DFT results

crystal	space group	case	method	total magnetic moment difference (cell with one vacancy minus perfect cell) [μB]
BaIrO4	P-1	neutral O vacancy	r2SCAN	2